[r2SCAN] beta-Ga2O3 in C2/m, C on O's site next to interstitial H, on the O site with 3 Ga neighbours at a mean 1.91 Å, net spin 0 μB at charge +1 and 1 μB at charge 0, in a metastable form at charge +1 (remark: a lower electronic state was found; one charge is never the lowest (negative U); one vibration describes it poorly; the host also self-traps holes; from an extrapolated curve; such barriers missed their lab check, and real ones can be far lower): Marcus barrier for hole capture in charge state 0 = 0.12 eV
[DD-r2SCAN] 3C-CSi in F-43m, no. 216, point defect Au_Si, spin magnetic moments of 2 and 3 μB in charge states +1 and 0, respectively (remark: such barriers missed their lab check, and real ones can be far lower): Marcus barrier for hole capture in charge state 0 = 0.22 eV
[HSE06] bixbyite In2O3 in Ia-3, no. 206, point defect N_O, spin magnetic moments of 0 and 1 μB in charge states +1 and 0, respectively (remark: one charge is never the lowest (negative U); a lower electronic state was found; one vibration describes it poorly; the host also self-traps holes; from an extrapolated curve; such barriers missed their lab check, and real ones can be far lower): Marcus barrier for hole capture in charge state 0 = 0.17 eV
[DD-r2SCAN] monoclinic HfO2, H_i–Mg_Hf complex, overall spin moment 1 μB when the defect charge is -2, 0 μB when it is -3, metastable arrangement when it is -2 (remark: one charge is never the lowest (negative U); the pair isn't bound at some charges; one vibration describes it poorly; the carrier changes its orbital on the way; such barriers missed their lab check, and real ones can be far lower): non-radiative electron-capture barrier by Marcus theory, starting from charge state -2 = 0.01 eV
[DD-r2SCAN] cubic AsB, point defect Mn_B, spin magnetic moments of 4 and 5 μB in charge states 0 and -1, respectively (remark: such barriers missed their lab check, and real ones can be far lower): Marcus barrier for hole capture in charge state -1 = 0.59 eV
[DD-r2SCAN] α-quartz O2Si in P3221, no. 154, H_i–C_Si complex, overall spin moment 0 μB when the defect charge is +1, 1 μB when it is 0, metastable arrangement when it is 0 (remark: one charge is never the lowest (negative U); one vibration describes it poorly; other motions may carry the capture; such barriers missed their lab check, and real ones can be far lower): non-radiative electron-capture barrier by Marcus theory, starting from charge state +1 = 0.16 eV
[DD-r2SCAN] Si2N2O in Cmc21, Sb on Si's site, net spin 0 μB at charge +1 and 1 μB at charge 0 (remark: other motions may carry the capture; such barriers missed their lab check, and real ones can be far lower): non-radiative electron-capture barrier by Marcus theory, starting from charge state +1 = 0.57 eV
[r2SCAN] hexagonal GaN, Li_Ga–B_Ga complex, spin magnetic moments of 1 and 0 μB in charge states -1 and -2, respectively (remark: from an extrapolated curve; such barriers missed their lab check, and real ones can be far lower): non-radiative electron-capture barrier by Marcus theory, starting from charge state -1 = 0.36 eV, height of the crossing point above the initial-state minimum in the configuration coordinate diagram, hole capture at q = -2 = 0.17 eV, Marcus barrier for hole capture in charge state -2 = 0.04 eV
[r2SCAN] monoclinic O2Zr, point defect Se_O, O sublattice position coordinated by 3 Zr atoms, mean separation 2.09 Å, total spin magnetization 0 μB (charge state +2), 1 μB (charge state +1), metastable state of the +2 defect (remark: it has rearranged away from the named sites; one charge is never the lowest (negative U); such barriers missed their lab check, and real ones can be far lower): non-radiative electron-capture barrier by Marcus theory, starting from charge state +2 = 0.04 eV
[r2SCAN] alpha-Al2O3 in R-3c, no. 167, H_i–Hf_Al complex, spin magnetic moments of 0 and 1 μB in charge states 0 and -1, respectively (remark: from an extrapolated curve; such barriers missed their lab check, and real ones can be far lower): non-radiative electron-capture barrier by Marcus theory, starting from charge state 0 = 0.13 eV
[HSE06] diamond cubic Si in Fd-3m, no. 227, Si_i–Au_Si complex, spin magnetic moments of 0 and 1 μB in charge states +1 and 0, respectively (remark: it has rearranged away from the named sites; one charge is never the lowest (negative U); other motions may carry the capture; one vibration describes it poorly; from an extrapolated curve; such barriers missed their lab check, and real ones can be far lower): Marcus barrier for hole capture in charge state 0 = 1.08 eV
[DD-r2SCAN] wurtzite AlN in P63mc, no. 186, Vac_Al–Zn_Al complex, overall spin moment 2 μB when the defect charge is -2, 1 μB when it is -3, metastable arrangement when it is -3 (remark: the pair isn't bound at some charges; such barriers missed their lab check, and real ones can be far lower): non-radiative electron-capture barrier by Marcus theory, starting from charge state -2 = 1.61 eV, Marcus barrier for hole capture in charge state -3 = 2.22 eV